Computed values

r2SCAN predicts that a substitutional W impurity at the Ni site in β-nickel monoaluminide (substitution level 1/16) has a DOS within ~0.4 eV of E<sub>F</sub> of 0.467 states/eV per atom.
r2SCAN predicts that C substituting for B in SrIr2B2 (Fddd) (1 in 12) has a DOS within ~0.4 eV of E<sub>F</sub> of 0.190 states/eV per atom.
PBEsol gives a substitutional Rh impurity at the Ir site in Cu3Au-type Ir<sub>3</sub>Nb (substitution level 1/24) a DOS within ~0.4 eV of E<sub>F</sub> of 0.447 states/eV per atom.
HSE06 predicts that Hf3Ti4N7 (I4mm) has a DOS within ~0.4 eV of E<sub>F</sub> of 0.316 states/eV per atom.
HSE06 gives neutral C in an interstitial position in Sc<sub>3</sub>Y<sub>3</sub>MgSe<sub>8</sub> (R-3m) (supercell size: 30 atoms) a DOS within ~0.4 eV of E<sub>F</sub> of 0.243 states/eV per atom.
PBEsol predicts that a substitutional Al impurity at the Co site in C15 Co<sub>2</sub>Ti (Fd-3m) (substitution level 1/16) has a DOS within ~0.4 eV of E<sub>F</sub> of 1.371 states/eV per atom.
r2SCAN gives ordered ScSe<sub>0.8</sub>S<sub>0.2</sub> (Immm) a DOS within ~0.4 eV of E<sub>F</sub> of 0.609 states/eV per atom.
HSE06 gives LuPdPb (P-62m) a DOS within ~0.4 eV of E<sub>F</sub> of 0.314 states/eV per atom.